We ran LDA+SOC on the (110) facet of tungsten (W) (4.5 Å thick) and found that its density of states within about 0.2 eV of the Fermi level is 0.960 states/eV per atom. We ran DFT-PBE on the (010) facet of orthorhombic CoNiGeSi (Pmn2₁) (5.3 Å thick) and found that its density of states within about 0.2 eV of the Fermi level is 1.044 states/eV per atom. We ran revPBE on CoNiSi2 (P21) and found that its density of states within about 0.2 eV of the Fermi level is 0.422 states/eV per atom. We ran DFT (LDA) on an atomically thin sheet of mackinawite (iron(II) sulfide) (P4/nmm) (thickness of 5 layers) (remark: doubtful) and found that its density of states within about 0.2 eV of the Fermi level is 0.549 states/eV per atom. When the (110) surface of Ti2PdZn (P4/mmm) (9.0 Å film) is calculated with DFT-PBEsol, the density of states within about 0.2 eV of the Fermi level is 1.511 states/eV per atom. We ran DFT (LDA) on a sheet of NbSSe (P3m1) (3 layers) and found that its density of states within about 0.2 eV of the Fermi level is 0.602 states/eV per atom. When the (100) facet of orthorhombic ordered PtGe₀.₅Si₀.₅ (Pmn2₁) (7.2 Å thick) is calculated with DFT-PBE, the density of states within about 0.2 eV of the Fermi level is 0.390 states/eV per atom. When trigonal Co₂Pd (P3̄m1) is calculated with DFT-PBE, the density of states within about 0.2 eV of the Fermi level is 0.882 states/eV per atom, the mean Fermi velocity is 3.668 10⁵ m/s, the spin polarisation near the Fermi level is -62.49 % and the largest spin moment on one atom is 1.888 μB. When the (010) facet of orthorhombic Pt₅NiGe₃Si (Amm2) (5.2 Å thick) is calculated with DFT-PBEsol, the density of states within about 0.2 eV of the Fermi level is 0.434 states/eV per atom. We ran DFT-PBEsol on the (010) facet of orthorhombic ordered W₀.₅Mo₀.₅Si₂ (Cmmm) (15.8 Å thick) and found that its density of states within about 0.2 eV of the Fermi level is 0.327 states/eV per atom. When the (001) facet of tetragonal HfGa₂ (I4₁/amd) (18.9 Å thick) is calculated with DFT-PBEsol, the density of states within about 0.2 eV of the Fermi level is 0.308 states/eV per atom. When the (10-10) surface of NiMoP2 (P63/mmc) (14.5 Å film) is calculated with optB88-vdW, the density of states within about 0.2 eV of the Fermi level is 0.449 states/eV per atom. When a thin (001)-oriented layer of AuSn₄ (thickness t ≈ 10 Å) is calculated with PW91, the density of states within about 0.2 eV of the Fermi level is 0.461 states/eV per atom. We ran DFT (r2SCAN) on the (010) facet of orthorhombic WGeSi (Cmcm) (4.0 Å thick) and found that its density of states within about 0.2 eV of the Fermi level is 0.385 states/eV per atom. When the (110) surface of CoAgAl2 (P4/mmm) (4.0 Å film) is calculated with DFT (LDA), the density of states within about 0.2 eV of the Fermi level is 0.725 states/eV per atom and the largest spin moment on one atom is 0.133 μB. We ran DFT (r2SCAN) on a thin (010)-oriented layer of ordered Cs₀.₅Rb₀.₅ (~13 Å thick, indexed on the ordered crystal's axes, outermost Cs replaced by Ba) and found that its density of states within about 0.2 eV of the Fermi level is 1.490 states/eV per atom.